DFT results

DD-PBE0 on HSE06 geometries gives the point defect Cu_Si in diamond cubic Si in Fd-3m (charge 0, spin 1/2, about Cs symmetry, nucleus: Si with 4 Si at 2.36 to 2.37 Å, 3.87 Å from the atom with the most spin, mean of 2 alike) (remark: not the lowest state that a search found; not HSE06's ground state; may be spin-contaminated; sensitive to the k-mesh; the isotropic part lacks core polarization) a ²⁹Si isotropic hyperfine coupling constant of -8.99 MHz and a silicon-29 dipolar hyperfine coupling constant (A∥ − A_iso)/2 of -2.84 MHz.